Computed values

Ga3PAs2 [P3m1] | GGA-PBE | lattice constant a: 4.006 Å | lattice constant c: 9.811 Å
spinel nickel cobalt sulphide, substitutional phosphorus impurity at the sulfur site, x_P = 12.5% | GGA-PBEsol | density of states within about 0.4 eV of the Fermi level: 0.557 states/eV per atom
HfGa2-type TiAl₂, neutral antisite titanium on the aluminum sublattice (next to 8 Al and 4 Ti), supercell size: 24 atoms | GGA-PBE | density of states within about 0.4 eV of the Fermi level: 0.587 states/eV per atom
β-Si3N4 [P63/m], (0001) surface, 4.4 Å film | GGA-PBE | surface energy: 2.83 J/m2; vs lab value: Si3N4 (phase not stated): mean surface energy 1.8 J/m² (clean powder)
TiNb₂MoN₄ [No. 187], neutral nitrogen monovacancy (next to 3 Mo and 3 Nb), 32-atom supercell, referenced to the pure elements | GGA-PBE | formation energy: 2.53 eV
B2 CoFe [Pm-3m] | GGA-PBE (remark: doubtful) | density of states within about 0.4 eV of the Fermi level: 0.695 states/eV per atom | spin polarisation near the Fermi level: -56.38 %
2H-aluminum monophosphide | revPBE | elastic constant C44: 37.74 GPa
Mg₄P₂Se [No. 123], neutral selenium interstitial, 28-atom supercell, referenced to the pure elements | rSCAN (remark: doubtful: it includes the strain energy of another functional's geometry) | formation energy: -3.12 eV
2H delafossite AuAlO₂(101̄0) slab, film thickness 12.7 Å | GGA-PBE | surface energy: 0.84 J/m2
Ga₃NAs₂ [No. 156] | GGA-PBE | density of states within about 0.2 eV of the Fermi level: 0.090 states/eV per atom
AlCu(112̄0) slab [No. 166], film thickness 5.6 Å | GGA-PBE | surface energy: 1.13 J/m2
CdHgTe₂(112̄0) slab [No. 160], film thickness 9.4 Å | GGA-PBE | surface energy: 0.15 J/m2